Formula  Symmetry  System  Theory  Remark  Result
In₃AlAs₄  No. 215  C(As) defect, atomically ordered alloy  hybrid DFT (HSE06)  not checked against measurements  most positive stable charge state 0.00 e; q_min (lowest stable charge state) -1 e
*SiH₂OH → *SiHOH + *H over Mo(110)  -  -  r2SCAN+rVV10//rev-vdW-DF2  the same calculation in rev-vdW-DF2 missed its lab check  forward activation barrier from the adsorbed reactant 0.09 eV
Zr adatom on Al-terminated D023 Al3Zr(110)  -  without reconstruction, thermodynamically most stable termination  RPBE  the same calculation in r2SCAN missed its lab check on pure metals' adatoms; its lowest form is Zr on Al's site plus Al adatom  E_m∥, migration barrier in the [1̄10] direction 1.07 eV; Q_∥ (E_f + E_m) for diffusion parallel to [1̄10], stoichiometric crystal at 300 °C 2.45 eV; ΔE_mig (∥ [1̄10], relative to lowest metastable state on path) 0.93 eV
gaseous GaEt  -  -  PBE0-D3(BJ)  -  magnitude of the dipole moment 0.55 D; orbital energy of the HOMO -5.45 eV; computed H-L gap 4.08 eV; vibrational zero-point energy 164.7 kJ mol⁻¹; standard entropy S° at 298 K 299 J/(mol K); strongest infrared absorption peak, harmonic wavenumber 457 1/cm
Yb in place of Hf at the 180° domain wall on (010) in polar orthorhombic (Pca21) Hf0.5Zr0.5O2  -  with the tetragonal pattern reversed and the polar layers in register, which is locally Pbca, cations ordered in planes that alternate along c, charge -1, defect at (0, 0, 0) of the non-polar parent's cell, one defect per 53 Å² of wall  PBEsol on r2SCAN+rVV10 geometries  not checked against measurements; uncorrected for its images' field, which can attract the wall  domain-wall binding energy of the defect (positive = bound) 0.036 eV; absolute energy difference between the two domains 0.000 eV
clean (001) face of TiSi₂ in the C54 structure  -  intact adsorbed EtCOOH, surface coverage 0.64 nm⁻²  r2SCAN on r2SCAN+rVV10 geometries  the thin slab distorts; the surface is metastable, as it has a lower form; a bond of the surface opens  work function (WF) of the surface with the adsorbed species 3.42 eV
β-phase Ga₂O₃(2̄01) with an amorphous Al₂O₃ overlayer  -  Ga atom (bonded to 4 O at 1.77 to 2.08 Å; 5.0 Å from the defect's centre; 0.2 Å into the β-Ga2O3 from the interface) at an O vacancy with added H (charge +3; 4.6 Å into the β-Ga2O3 from the interface) in a stack  PBEsol ΔSCF on HSE06 geometries  atoms' shifts narrowly missed their lab check; one small model of the interface; the glass has partly ordered; includes a wider rearrangement of the stack; atoms move off their sites; the passivant doesn't stay bonded at the defect  core-level Ga 2p binding-energy shift (relative to the mean line inside the β-Ga2O3 without the defect) 0.97 eV; initial-state part of the Ga 2p shift (relative to the mean line inside the β-Ga2O3 without the defect) 1.12 eV; final-state (screening) part of the Ga 2p shift (relative to the mean line inside the β-Ga2O3 without the defect) -0.15 eV
tetragonal polymorph of HfO₂ (P42/nmc) with 6.25% of its cation sites taken by Y and 6.25% by Ta  -  coherent with the (001) plane of the polar phase at 0% biaxial strain, in its own most stable orientation, one SQS supercell (Hf₂₈Y₂Ta₂O₆₄)  r2SCAN+rVV10  not checked against measurements; the tetragonal cell is distorted, and is tetragonal only on average  direction-averaged optical permittivity 4.73
Ru  No. 194  free-standing (0001) nanofilm (thickness 2.99 nm), 14 atomic layers thick, top surface covered by an ordered nitrogen overlayer at 7.9 atoms nm⁻², T = 300 K, current ∥ [11̄00]  RPBE on rescaled r2SCAN geometries  not checked against measurements  ballistic-limit G/W 50.7 G₀/nm; ballistic electrical conductance divided by cross-section area 1.30 ×10¹⁵ S/m²; Sharvin conductance per unit area relative to the bulk value 0.942; conductivity relative to bulk at the same constant relaxation time 0.717; ballistic conductance ratio G/G_clean (same crystallographic direction) 0.900
the gas-phase reaction MgCl(OSiMe3) → MgCl + OSiMe3  -  -  PBE0-D3(BJ)  not checked against measurements  bond strength as the dissociation enthalpy at T = 298 K 450.4 kJ mol⁻¹; reaction entropy at 298 K and 1 bar 164 J/(mol K)
clean TiN(100)  -  tetrakis(ethylmethylamido)hafnium adsorbed, 1.16 nm² periodic slab model  transition-state theory on r2SCAN+rVV10  not checked against measurements; crowded by its periodic images  Arrhenius activation energy E_a,des for desorption of the intact molecule, T = 250 °C 2.77 eV; log₁₀ of the Arrhenius prefactor for desorption of the intact molecule, in s⁻¹, at 250 °C 24.7; common logarithm of k_des in s⁻¹ for the molecularly adsorbed species leaving intact at 150 °C -8.4; common logarithm of k_des in s⁻¹ for the molecularly adsorbed species leaving intact at 250 °C -2.0; common logarithm of k_des in s⁻¹ for the molecularly adsorbed species leaving intact at 350 °C 2.3; common logarithm of k_des in s⁻¹ for the molecularly adsorbed species leaving intact at 450 °C 5.3
wurtzite BeO  -  P(O) defect, q = -1  DFT-PBEsol  -  radial distance R of the 3 nearest Be atoms from P 1.90 Å; k_stretch(P–Be) for the 3 nearest Be atoms 15.5 eV/Å²; P–Be distance (4th nearest Be atom) 1.93 Å; bond-stretching force constant k between P and its 4th closest Be atom 13.0 eV/Å²